Simulation summary

- ordered Cs2NaLiCuGaSe2.5S1.5 [C2], (001) facet: r2SCAN meta-GGA surface energy 0.29 J/m²
- Mo3Na3Sb2As [P2_1/m], non-spin-polarized: r2SCAN+rVV10 density 5.48 g/cm³, cohesive energy 3.60 eV/atom, states at Fermi level 0.16 per eV per atom
- LiScTiO4 [P4122]: r2SCAN meta-GGA net magnetic moment 0.00 μB per atom
- ordered Na0.5Li0.5Pt2Al4 [P-3m1]: r2SCAN meta-GGA density 7.32 g/cm³, energy above competing phases 21 meV/atom, cohesive energy 4.73 eV/atom, states at Fermi level 0.34 per eV per atom
- Li2AgSc3S6 (lithium silver scandium sulfide) [P31m]: HSE06 hybrid DFT calculated band gap 2.77 eV
- intermetallic Hf2Zr4AgHg [Pmmm], (201) facet: r2SCAN+rVV10 surface energy 2.16 J/m²
- Fe5Co4 [I4/mmm]: r2SCAN meta-GGA shear modulus 112 GPa, Young's modulus 282 GPa
- Li8ThO6 (lithium thorium oxide) [R-3], (2-1-16) facet: r2SCAN meta-GGA surface energy 0.81 J/m²
- Ba2LaC3O9F [P2_1/m]: r2SCAN meta-GGA shear modulus 33 GPa, Young's modulus 85 GPa
- BaPd4Ge12 [Im-3]: r2SCAN meta-GGA density 7.18 g/cm³, energy above competing phases 99 meV/atom, cohesive energy 4.04 eV/atom, states at Fermi level 0.48 per eV per atom
- Co4Ni16OsPt19 [I-4]: r2SCAN meta-GGA net magnetic moment 0.79 μB per atom
- KNbO3 (potassium niobium oxide) [C2/c]: DFT (PBEsol) net magnetic moment 0.00 μB per atom
- NaHf4N5 [R-3m]: r2SCAN+rVV10 net magnetic moment 0.00 μB per atom
- CsYSc2Te4 (cesium yttrium scandium telluride) [R-3m], (10-14) facet: r2SCAN meta-GGA work function 3.00 eV
- SnTc2Br6 (tin technetium bromide) [P3]: r2SCAN meta-GGA shear modulus 5 GPa, Young's modulus 15 GPa
- Zr4SnS8 (zirconium tin sulfide) [R-3m]: r2SCAN meta-GGA volume 24.2 Å³ per atom
- Y2MgPo4 [Pnma], neutral Y vacancy, Y-rich: r2SCAN+rVV10 formation energy 5.29 eV
- AlMoS3 (aluminum molybdenum sulfide) [R-3]: r2SCAN meta-GGA density 3.45 g/cm³, energy above competing phases 354 meV/atom, cohesive energy 4.33 eV/atom
- CoMnV5N7 [P3m1]: r2SCAN meta-GGA formation energy -1.01 eV per atom
- GdHO [F-43m]: r2SCAN meta-GGA shear modulus 74 GPa, Young's modulus 187 GPa
- NdCo9Si4 (neodymium cobalt silicide) [I4/mcm]: r2SCAN meta-GGA formation energy -0.39 eV per atom
- Cd5OS4 [I-4m2]: r2SCAN meta-GGA bulk modulus 67 GPa
- Rb2GdScO4 (rubidium gadolinium scandium oxide) [P-31m], gap: HSE06, wavelength: 589, thickness: 500: r2SCAN+rVV10 with independent particles and HSE06's gap spread of the onset of absorption between polarisations 0.24 eV, absorption coefficient at 589 nm 0.00 per μm, limiting solar efficiency of a film 500 nm thick 0.0 %, electronic permittivity by independent particles 3.55, Abbe number 39.8
- Th3SbN3 [P4_2/mnm]: r2SCAN meta-GGA net magnetic moment 0.00 μB per atom
- Mg13GeTe7Se7 [R3]: HSEsol calculated band gap 1.72 eV
- ZrGe2Si [Cmcm]: r2SCAN meta-GGA volume 17.8 Å³ per atom
- In3Bi2O4F7 [P2/c]: r2SCAN+rVV10 bulk modulus 112 GPa
- intermetallic Ca2Pd4Zn3 [Cmce]: r2SCAN meta-GGA bulk modulus 96 GPa
- ordered LaAs0.5P0.5 [R-3m]: r2SCAN+rVV10 formation energy -1.82 eV per atom
- LuScO3 (lutetium scandium oxide) [Ibca]: r2SCAN meta-GGA net magnetic moment 0.00 μB per atom
- Sr3SnS4 (strontium tin sulfide) [Pmmm]: r2SCAN+rVV10 shear modulus 33 GPa, Young's modulus 82 GPa
- intermetallic Re3Co [R-3m]: r2SCAN meta-GGA density 18.93 g/cm³, cohesive energy 6.82 eV/atom, states at Fermi level 0.76 per eV per atom